Computed values

crystal & space group & theory & remark & result \\
\hline
CuIr2Y2 & Immm & v2-sregTM & - & density of states within about 0.2 eV of the Fermi level 0.601 states/eV per atom \\
In2AgLi & Fm-3m & DFT (PBEsol) & - & density of states within about 0.2 eV of the Fermi level 0.296 states/eV per atom; mean Fermi velocity 12.48 10⁵ m/s; Drude plasma energy (mean over directions) 7.766 eV; resistivity times mean free path, ρλ (mean over directions) 10.28 10⁻¹⁶ Ω m² \\
NbZr2C3 & I4/mmm & r²SCAN+rVV10 & - & density of states within about 0.2 eV of the Fermi level 0.238 states/eV per atom \\
Al2C & P63/mmc & SCAN+rVV10 & doubtful & density of states within about 0.2 eV of the Fermi level 0.045 states/eV per atom \\